First-principles data

amorphous Ga-Zn-O with Ga:Zn = 1:5, O atom (bonded to 4 Zn at 1.94 to 2.23 Å), defect-free, melt-quenched sample 6 by LAK on r2SCAN geometries (remark: such values missed their lab check; a learned potential made the glass) => C_Q(¹⁷O) -1.57 MHz
a-Si2N2O (1.7 NH2 nm⁻², 3.4 OH nm⁻², 3.4 NH nm⁻²), etch step (*NH)2(*O)SiF + HF(g) + HF(g) → (*NH)(*O)SiF2 + *NH2 + HF(g) (HF breaking the Si-N back bond, with a second HF as the proton's relay), initial-state bond distances at the Si site: 1.59 Å to F, 1.64 Å to O, 1.69 and 1.71 Å to N, with the 1.71 Å bond breaking, surface cell of 1.18 nm² by r2SCAN+rVV10 (remark: one patch of a glass that a learned potential made; one site of one small amorphous model; the saddle covers only a later part of the step; the saddle covers only part of the step; the surface is metastable, as it has a lower form) => ΔZPE (separated reactants → TS) 0.18 eV
H-saturated 4H-SiC(000-1) (one H on each topmost C) after 4.1 HCl/nm² of adsorption, periodic surface cell, 0.98 nm² in area by r2SCAN+rVV10 (remark: a rebuilt layer, which a real surface needn't reach; on the hexagonally stacked one of this polytype's two terraces) => mean Bader charge before modification of surface Si bonded to 1 Cl of the added atoms 2.91 e, mean Bader charge of surface Si bonded to 1 added Cl, after modification 2.91 e, avg. Si-C back bond length, surface before modification, intact bonds, surface Si with 1 added Cl 1.873 Å, dbb(Si–C), mean over intact back bonds, after modification, surface Si bonded to 1 added Cl 1.876 Å
pristine Ge(100) in the p(2×2) asymmetric-dimer structure, band of the antisymmetric deformation of CH3 bonded to C (mixed with the antisymmetric deformation of CH3 bonded to N; scissor of CH2 bonded to C and N; 9 modes per cell) at the reacting site after the step Hf(NEtMe)4 → Hf(NEtMe)3* + NEtMe*, computational cell 1.3 nm² in area by r2SCAN+rVV10 (remark: not checked against measurements; the product may have lower forms) => integrated IR absorption intensity per cell, polarised along the surface normal 14 km/mol
superlattice of alternating (111) layers of rock-salt MgO and ZnO, period: 3 + 1 cation planes, stress: zero, space group: R-3m by HSE06 on r2SCAN+rVV10 geometries (remark: not checked against measurements) => theoretical VBM–CBM gap 5.29 eV
MeOH adsorbate on a clean GaSb(110) surface, 0.63 intact molecules per nm² by r2SCAN+rVV10 => distortion energy of the surface on adsorption 0.11 eV, adsorbate deformation energy 0.02 eV, interaction term of the adsorption energy, with adsorbate and surface in their deformed geometries -1.04 eV, adsorption energy contribution from nonlocal vdW correlation -0.17 eV, adsorption-induced change in zero-point energy 0.05 eV, highest adsorbate harmonic frequency 3503 cm^-1
Li-Ti co-doped wurtzite GaN with 4.17% Li and 8.33% Ti on the cation sites, zero stress, single Ga42Ti4Li2N48 SQS, homogeneous polarization switching via the nonpolar h-BN-like phase by PBEsol (remark: the same calculation in r2SCAN+rVV10 missed its lab check; real films switch at far lower fields) => intrinsic coercive field for forward switching, from the steepest slope of the energy path 32.9 MV/cm, Ec,int from the path's maximum slope, backward direction 32.3 MV/cm
unmodified niobium (110), ordered monolayer of the phosphonic acid C6H7O3P (R-PO(OH)2 → RPO3H* + ½ H2, R = phenyl), 5.21 molecules per square nanometre, with 2 in the computational cell by optB88-vdW on rev-vdW-DF2 geometries (remark: not checked against measurements; a packing that reacted further is lower, so the layer may not last) => SAM formation energy per molecule vs the unfunctionalized surface and gas-phase precursor (negative if exothermic) -3.07 eV
Pt(111)-(2×2) with 0.25 ML of O in fcc sites, C atom (in C8H10O2Ru; bonded to O and Ru, and to Pt of the surface; one of 2 alike) of the adsorbed product of the step Ru(dmbd)(CO)3 → Ru(dmbd)(CO)2* + CO* (dmbd = 2,3-dimethylbutadiene), coverage 0.94 × 10¹⁴ cm⁻² by r2SCAN ΔSCF on r2SCAN+rVV10 geometries (remark: its lab check passed, but had no case like this; the program warned about the relaxation's electronic state; the product may have lower forms) => C 1s BE (vs. EF, one-point calibration to experiment) 285.61 eV
cobalt aluminide (CoAl) [Pm-3m], under [111] uniaxial compressive stress by r2SCAN => interatomic distance of the most elongated Co-Al neighbor pair at 10% strain in compression 2.456 Å, interatomic distance of the most elongated Co-Al neighbor pair at 12% strain in compression 2.459 Å, interatomic distance of the most elongated Co-Al neighbor pair at 14% strain in compression 2.463 Å, interatomic distance of the most elongated Co-Al neighbor pair at 16% strain in compression 2.468 Å
Si(100)-(2×1), with one Br on each dimer atom, after replacing 5.1 Br per nm² by F, 1.18 nm² cell by r2SCAN+rVV10 (remark: from a provisional projection) => baseline mean ICOHP per surviving Si–Si back bond, prior to modification, surface Si that goes on to bond 1 added F -5.28 eV, mean ICOHP of remaining silicon–silicon back bonds after the modification at surface Si attached to 1 added F -5.47 eV
osmium (Os) [P63/mmc], free-standing 0.65 nm thick (0001) film, 3-atomic-layer slab, ordered O adsorption on the top side at a coverage of 7.7 × 10¹⁴ atoms/cm², conduction along [11-20] at 300 K by r2SCAN (remark: not checked against measurements) => ballistic conductance per unit width G/W 7.53 G₀/nm, area-normalized ballistic conductance 0.901 ×10¹⁵ S/m², Sharvin conductance per unit area relative to the bulk value 0.767, ratio of electrical conductivity to that of the bulk for a common constant relaxation time 0.446, ballistic conductance relative to the clean film along the same crystal direction 0.609
WO2Cl2(a) → WO2Cl(a) + Cl(a) on Si-terminated t-WSi2(112) predosed to a coverage of 12.9 O atoms/nm², slab area 1.24 × 10⁻¹⁴ cm² per cell by rev-vdW-DF2 (remark: the surface itself rearranges; may include a further rebuilding of the surface) => dTS(W-Cl), breaking bond 2.82 Å, imaginary frequency of the transition state (magnitude, rigid slab) 47 cm^-1, net charge on the adsorbate at the saddle point (Bader partitioning) -1.01 e, change in forward activation energy on including zero-point energy 0.00 eV
dehydrated a-SiO2 surface carrying free OH groups (1.4 per nm²) alongside strained, exposed Si atoms, surface Si atom (bonded to 4 O, and to N of the adsorbate; 1.4 Å below the adsorbate-free surface's top heavy atom) beside intact adsorbed Zr(NMe2)4, coverage 0.69 × 10¹⁴ cm⁻² by HSE06 ΔSCF on r2SCAN+rVV10 geometries (remark: its lab check passed, but had no case like this; one small patch, and a learned potential made the glass; the surface is metastable, as it has a lower form) => Si 2p3/2 binding energy (referenced to the vacuum level of the adsorbate-free surface, calibrated to one measured line) 109.06 eV, silicon 2p3/2 core-electron binding energy shift (ΔCEBE) from the same level in the substrate 0.21 eV
dissociation of adsorbed CH2NH2 into CHNH2* and H* on Si-terminated Mo5Si3(110) by harmonic transition-state theory on optB88-vdW//rev-vdW-DF2 (remark: the same calculation in rev-vdW-DF2 missed its lab check on barriers) => base-10 logarithm of the forward reaction rate constant in s⁻¹ at 200 °C 3.5, base-10 logarithm of the forward reaction rate constant in s⁻¹ at 300 °C 5.0, base-10 logarithm of the forward reaction rate constant in s⁻¹ at 400 °C 6.1, log10 kb (s⁻¹ per site, unit coverages) at 300 °C 4.8
CF3C(O)O* → CF2C(O)O* + F* on Ir(100) by RPBE//rev-vdW-DF2 (remark: not checked against measurements) => ΔE of reaction with adsorbates at infinite separation 0.62 eV
ordered Mg0.25Zn0.75Se [P-43m], C at an interstitial site, alloy with ordered site occupancies by DD-RSH-CAM (remark: the guest may have taken a host atom's site) => nearest-neighbour C–Se distance, charge state +4 1.85 Å, nearest-neighbour C–Se distance, charge state +3 1.89 Å
wurtzite-type Al0.67Sc0.33N(0001) capacitor with Ti-terminated TiN(111) electrodes at zero bias, 8 cation planes thick, ordered alloy with zigzag chains of the rarer cation, rock-salt TiN strained to fit the film, abrupt single-domain model, with W in place of the metal of the electrode's first plane at its top interface, polarized toward the top interface, planes counted from the interface that the polarization points away from by r2SCAN+rVV10 (remark: not checked against measurements; the electrode is strained by up to 5.6%; an electrode reconstructed) => cation–anion polar displacement along the film normal in cation plane 7 0.52 Å, cation–anion polar displacement along the film normal in cation plane 8 0.57 Å
clean cubic TaN(100) in a distorted geometry, Cl atom (bonded to W, and to Ta of the surface; Cl-W 2.51 Å, Cl-surface Ta 2.46 Å; one of 2 alike) of intact adsorbed WCl5, coverage 0.65 × 10¹⁴ cm⁻² by r2SCAN+rVV10 (remark: the thin slab distorts; the surface is metastable, as it has a lower form) => height above the topmost non-hydrogen atom of the adsorbate-free surface 1.8 Å
gallium nitride (GaN), Si–Fe defect pair (Si_Ga–Fe_Ga), charge 0, C1 symmetry, local vibrational mode: the 2nd highest of 8, mainly a stretch of N-Si by r2SCAN (remark: may lie within the host's longitudinal optical band) => isotopic shift Δν in the harmonic approximation (³⁰Si relative to ²⁸Si at the Si atom of the defect) -6.0 cm^-1, harmonic ¹⁴N → ¹⁵N isotope shift for an N atom 1.79 Å from the defect Si atom -14.8 cm^-1
gallium phosphide (GaP), Hf substitutional on Ga, charge 0, spin 1/2, about D2 symmetry, nucleus: P with 4 Ga at 2.35 to 2.36 Å, 5.97 Å from the atom with the most spin, mean of 4 alike by PBEsol on HSE06 geometries => Voronoi spin population of the atom 0.004 electrons
reaction Ni(CH3N(CH3)CH2CHN(CH3)CH3)Cl2* → NiCl2* + CH3N(CH3)CH2CHN(CH3)CH3* on Ni/Si-terminated NiSi(010) (axes b < a < c) by harmonic transition-state theory on rev-vdW-DF2 (remark: this method missed its lab check on barriers; further bonds break past the saddle) => base-10 logarithm of the forward reaction rate constant in s⁻¹ at 200 °C 11.9, base-10 logarithm of the forward reaction rate constant in s⁻¹ at 300 °C 12.1, base-10 logarithm of the forward reaction rate constant in s⁻¹ at 400 °C 12.2, log10 kb (s⁻¹ per site, unit coverages) at 300 °C 3.7
cadmium telluride (CdTe), W substitutional on Cd by DD-RSH-CAM => emission bandwidth at 300 K for electron capture by a center of charge +2 0.31 eV
excess K atom in non-crystalline TeO2, charge: 0, configurational average over supercells by PBEsol on r2SCAN geometries (remark: not checked against measurements; a learned potential made the glass; charge or spin leaves the guest in some cells; a lower path may be missing) => overall barrier to travel 10 Å from the most stable position 1.69 eV
indium phosphide (InP), vacancy–S defect pair (V_In–S_P), charge 0, spin 1, about Cs symmetry, nucleus: P with 4 In at 2.56 to 2.57 Å, 4.07 Å from the atom with the most spin, mean of 2 alike by PBEsol on HSE06 geometries (remark: the ground state is unsure) => Voronoi spin population of the atom 0.047 electrons
o-hafnium oxide [Pca21], vacancy–La defect pair (V_O–La_Hf), charge 0, spin 1/2, on the O site with 3 Hf at a mean 2.10 Å, about C1 symmetry, nucleus: O with 4 Hf at 2.04 to 2.25 Å, 5.47 Å from the atom with the most spin by HSE06 (remark: the electron may be partly the host's own) => smallest-magnitude principal value of the ¹⁷O hyperfine tensor -7.12 MHz, ¹⁷O principal hyperfine coupling constant (middle by magnitude) -7.19 MHz, ¹⁷O HFC principal value Aii (greatest in magnitude) -11.5 MHz, core-polarization contribution to the ¹⁷O isotropic hyperfine coupling constant 0.97 MHz
monoclinic gallium oxide, Zr–Be defect pair (Zr_Ga–Be_Ga), ground-state configuration in each charge state by r2SCAN (remark: the supercell may bias an open shell's anisotropy; not checked against measurements) => P_min (q = +1, EF at VBM), lowest principal value of the elastic dipole tensor Pij (P > 0 for expansion) 0.5 eV, intermediate principal double-force moment of the defect (elastic dipole, positive = expansive), charge +1, Fermi level at the top of the valence band 1.5 eV, maximum eigenvalue of the elastic dipole tensor Pij for q = +1 and EF = E_VBM (positive = expansive) 2.8 eV
amorphous InGaZnO4 of low density (4.75 g/cm³), O atom (bonded to 2 In and 1 Zn; 3.38 Å from the defect) at an O vacancy with one H 4.1 Å away (charge +1; as H on metal; the missing O was bonded to 2 Ga and 1 Zn; the metals nearest to the vacant site are Zn at 2.0 Å, Ga at 2.5 Å, Ga at 3.3 Å, In at 3.6 Å and In at 3.7 Å) by LAK on r2SCAN geometries (remark: such values missed their lab check; a learned potential made the glass; includes a lasting rearrangement of the glass) => C_Q(¹⁷O) 4.59 MHz
β-Si3N4(0001) with 6.0 NH2 and 6.0 NH per nm², band of the antisymmetric deformation of CH3 bonded to N (mixed with the antisymmetric deformation of CH3 bonded to C; scissor of CH2 bonded to C and N; 5 modes per cell) at the reacting site before the step N-Hf(NH2)(NEtMe)2* + NH3 → N-Hf(NH2)2(NEtMe)* + HNEtMe (earlier: Hf(NEtMe)4 binds at N-H and loses NEtMe as HNEtMe, then NH3 replaces the grafted group's NEtMe with NH2, releasing HNEtMe), 1.5 nm² cell by rev-vdW-DF2 (remark: such values missed their lab check in r2SCAN+rVV10) => harmonic freq. (intensity-weighted avg.) 1439 cm^-1
zircon-type hafnium silicate, B–Al defect pair (B_Si–Al_Si), charge -1, spin 1/2, about Cs symmetry, nucleus: Hf with 8 O at 2.07 to 2.31 Å, 2.31 Å from the atom with the most spin by r2SCAN on HSE06 geometries (remark: the isotropic part lacks core polarization) => ¹⁷⁷Hf Fermi contact hyperfine interaction -11.2 MHz, dipolar ¹⁷⁷Hf hyperfine coupling constant T (A∥ = a_iso + 2T) -0.62 MHz
SiH3CH3 adsorbed on the CH3-precovered Si-terminated NbSi2(10-12) surface (7.8 CH3/nm²), slab area 1.53 × 10⁻¹⁴ cm² per cell by optB88-vdW//rev-vdW-DF2 (remark: the same calculation in rev-vdW-DF2 missed its lab check on clean surfaces; the surface itself rearranges; may include a further rebuilding of the surface) => energy of adsorption (negative = exothermic) -0.39 eV
the reaction HN(CH3)2* → N(CH3)2* + H* on Sc/Si-terminated ScSi(010) (axes c < a < b) by optB88-vdW//rev-vdW-DF2 (remark: the same calculation in rev-vdW-DF2 missed its lab check) => intrinsic activation energy of the surface step, from the adsorbed reactant 0.95 eV, saddle-point energy with respect to the gaseous reactant -0.30 eV